First-principles data

zincblende indium(III) phosphide, O interstitial, uncharged / DFT (r2SCAN) / distance from O to P (the nearest P): 1.57 Å / distance from O to In (the nearest In): 2.09 Å / distance from O to In (the 2nd nearest In): 2.95 Å / distance from O to P (the 2nd nearest P): 3.29 Å / distance from O to P (the 3rd nearest P): 3.38 Å